Computed values

[rev-vdW-DF2] reaction 3 AlH3(N(CH3)3)(g) + 2 MoOF4(g) → Mo(s) + MoO2F2(g) + 3 AlHF2(g) + 3 N(CH3)3(g) + 3 H2(g) (remark: this method missed its lab check, putting depositions too far uphill): E_elec(products) − E_elec(reactants) = -4.48 eV, Gibbs reaction energy at 200 °C, all gases at 1 bar each = -8.12 eV, Gibbs reaction energy at 300 °C, all gases at 1 bar each = -8.81 eV, Gibbs reaction energy at 400 °C, all gases at 1 bar each = -9.50 eV
[optB88-vdW//rev-vdW-DF2] reaction Ru(EtCp)2(g) + 14 NH3(g) → Ru(s) + 14 HCN(g) + 23 H2(g) (remark: this method missed its lab check, putting depositions too far uphill): E_elec(products) − E_elec(reactants) = 29.25 eV, Gibbs reaction energy at 200 °C, all gases at 1 bar each = 9.71 eV, Gibbs reaction energy at 300 °C, all gases at 1 bar each = 6.76 eV, Gibbs reaction energy at 400 °C, all gases at 1 bar each = 3.74 eV